We ran DFT (r2SCAN) on ZnCdGeSiO6 in R3 (+1% uniaxial strain along [0001]) and found that its average electron effective mass is 0.28 m₀.